Computed values

crystal  symmetry  method  remark  ΔHf [eV/atom]
orthorhombic Al2PtCo3Ir2  Pmmm  PET-OMat-S (machine-learned potential)  -  -0.33
rhombohedral Sn2NbS6  R-3  LDA  doubtful: it includes the strain energy of another functional's geometry  -0.80
tetragonal Sn2RhNiLa  P4/nmm  HSE06  doubtful: it includes the strain energy of another functional's geometry  -0.82
hexagonal Al2CdC  P63/mmc  PBEsol  -  0.05
tetragonal Cu5MgBaP2  P4/mmm  optPBE-vdW  doubtful: it includes the strain energy of another functional's geometry  -0.37
tetragonal GaInZn8Ti10  I4/mmm  r2SCAN  -  -0.25
Ca2Ta2O7  Fd-3m  SCAN  -  -3.34
rhombohedral AuLaTe2  R-3m  PET-MAD-S 1.6 (machine-learned potential)  -  -0.96
tetragonal TcPb2O4  I4/mmm  r2SCAN+rVV10  doubtful: it includes the strain energy of another functional's geometry  -1.41
hexagonal TiSc2O  P63/mmc  MS2  doubtful: it includes the strain energy of another functional's geometry  -1.52
rhombohedral WY6Se12  R-3  PBEsol  -  -1.44
tetragonal Al4Ru5Ti  P4/mmm  LAK  doubtful: it includes the strain energy of another functional's geometry  -0.78
TiMn4In  F-43m  AM05  doubtful: it includes the strain energy of another functional's geometry  0.37
Ag2C2N2SeS  Pm  HSE06  doubtful: it includes the strain energy of another functional's geometry  0.25
Rh2Pd2SbAs  P4mm  MS-B86bl  doubtful: it includes the strain energy of another functional's geometry  -0.48
orthorhombic PdLaSi2  Cmcm  PBEsol  -  -0.93